Formula & Symmetry & Method & Result \\
\hline
RaPdBr6 & R-3m & PET-MAD-S 1.6 (machine-learned potential) & formation energy from the elements -1.26 eV atom⁻¹ \\
Cd3MgSe4 & I-42m & PET-OMAD-S (machine-learned potential) & min. optical phonon freq. at Γ (imag. as negative) 42.79 cm^-1 \\